Calculated properties

| Compound | Case | Theory | Remark | Initial-state O 1s binding energy relative to the average for oxygen in the defect-free film [eV] | Initial-state O 1s core-level binding energy shift relative to the same atom in the defect-free structure [eV] |
|---|---|---|---|---|---|
| amorphous InGaZnO4 (a-InGaZnO4) | O atom (bonded to 1 In and 3 Zn; 3.50 Å from the defect) at interstitial H (charge +1; as a hydroxyl; nearest metals Zn at 2.4 Å, Zn at 2.5 Å, Zn at 2.5 Å, In at 2.7 Å and Ga at 2.9 Å) | r2SCAN meta-GGA | not checked against measurements; a learned potential made the glass; without the cell's charged background, about 0.2 eV higher per unit of positive charge; with the core hole its sign may differ | 0.24 | 0.14 |